Simulation summary

| formula | system | method | remark | result |
|---|---|---|---|---|
| bare MgO(100) | one impact of a neutral 15 eV Ar atom, incident along the normal, aimed at a point 0.1 Å from the highest Mg atom, on a line that passes 0.10 Å from Mg at the top and 0.09 Å from O 2.1 Å below the top, slab at 0 K, depths below the host's highest atom, negative above it | r2SCAN molecular dynamics | the total energy wasn't well conserved; one trajectory, not a mean | kinetic energy of the projectile at t = 97 fs 2.97 eV; kinetic energy of the projectile at t = 115 fs 3.41 eV; kinetic energy of the projectile at t = 130 fs 3.41 eV; kinetic energy of the projectile at t = 145 fs 3.36 eV |
| GaN(0001) with an Cl to top-Ga ratio of 3:4 | one impact of a neutral 35 eV Ar atom, incidence: normal, impact parameters: 1.42 Å (Cl, 1.8 Å above origin) and 0.16 Å (Ga, 0.1 Å below origin), slab temperature: 0 K, depth origin: topmost host atom, positive downward | r2SCAN molecular dynamics | the total energy wasn't well conserved; one trajectory, not a mean | kinetic energy of the projectile at t = 34.6 fs 16.48 eV; kinetic energy of the projectile at t = 39.3 fs 10.80 eV; kinetic energy of the projectile at t = 58.1 fs 2.33 eV; kinetic energy of the projectile at t = 108.5 fs 4.36 eV; kinetic energy of the projectile at t = 147.5 fs 5.63 eV; kinetic energy of the projectile at t = 172.2 fs 5.80 eV |
| F-exchanged β-Si3N4(0001) (6.0 NH2 and 6.0 NH per nm², 4.0 NH2→F exchanges per nm²) | one impact of a neutral 25 eV Ar atom, perpendicular incidence, aimed 0.1 Å off the highest Si atom, path 0.54 Å from H (0.8 Å above the top) and 0.95 Å from N (at the top), substrate at 0 K, depths from the host's highest atom, positive downward, negative above | r2SCAN molecular dynamics | the total energy wasn't well conserved; one trajectory, not a mean | kinetic energy of the projectile at t = 1.2 fs 25.01 eV; kinetic energy of the projectile at t = 7.1 fs 24.95 eV; kinetic energy of the projectile at t = 13 fs 24.20 eV; kinetic energy of the projectile at t = 19.1 fs 20.31 eV; kinetic energy of the projectile at t = 26.2 fs 13.65 eV; kinetic energy of the projectile at t = 34.8 fs 9.58 eV |
| clean Mo(110) surface | one impact of a neutral 75 eV Ar atom, normally incident on a substrate at 0 K, aimed 0.1 Å off the center of the widest hollow among the outermost atoms, along a line 1.56 and 1.72 Å from two top-layer molybdenum atoms, depths from the outermost substrate atom, negative on the vacuum side | r2SCAN molecular dynamics | one trajectory, not a mean | kinetic energy of the projectile at t = 305.7 fs 2.29 eV |
| fluorinated (-111) surface of monoclinic HfO2, carrying 18.3 F per nm², after 4.6 exchanges per nm², each of an O for 2 F | one impact of a neutral 50 eV Ar atom, perpendicular impact on a slab at 0 K, lateral offsets of 0.85 Å from F lying 2.1 Å below the uppermost host atom and 1.61 Å from Hf lying 2.9 Å below it, depth negative above that atom | r2SCAN molecular dynamics | one trajectory, not a mean | kinetic energy of the projectile at t = 25.7 fs 32.25 eV; kinetic energy of the projectile at t = 26.7 fs 29.68 eV; kinetic energy of the projectile at t = 48.5 fs 11.05 eV; kinetic energy of the projectile at t = 89 fs 1.54 eV; kinetic energy of the projectile at t = 202.4 fs 1.21 eV; kinetic energy of the projectile at t = 274.3 fs 1.98 eV |
| bare TiN(100) | one impact of a neutral 25 eV Ar atom, incident along the normal, on a line that passes 1.08 Å from N at the top and 1.12 Å from Ti 0.2 Å below the top, slab at 0 K, depths below the host's highest atom, negative above it | r2SCAN molecular dynamics | one trajectory, not a mean | kinetic energy of the projectile at t = 1.2 fs 25.03 eV; kinetic energy of the projectile at t = 7.1 fs 25.01 eV; kinetic energy of the projectile at t = 13 fs 24.80 eV; kinetic energy of the projectile at t = 19 fs 23.23 eV; kinetic energy of the projectile at t = 25.5 fs 15.89 eV; kinetic energy of the projectile at t = 30.4 fs 6.91 eV |
| adsorbate-free buckled-dimer Si(100)-p(2×2) surface | one impact of a neutral 25 eV F atom, launched straight down at a 0 K slab, toward a spot 0.1 Å from the highest Si atom, on a line 0.10 Å from a top Si and 1.82 Å from another Si 1.4 Å below the top, depths counted down from the highest host atom, negative values lying above it | r2SCAN molecular dynamics | the pseudopotentials make the closest collision's repulsion too low; one trajectory, not a mean | kinetic energy of the projectile at t = 0.6 fs 25.95 eV; kinetic energy of the projectile at t = 4.4 fs 26.68 eV; kinetic energy of the projectile at t = 8.2 fs 28.58 eV; kinetic energy of the projectile at t = 11.8 fs 29.01 eV; kinetic energy of the projectile at t = 15.6 fs 2.53 eV; kinetic energy of the projectile at t = 21.2 fs 1.61 eV |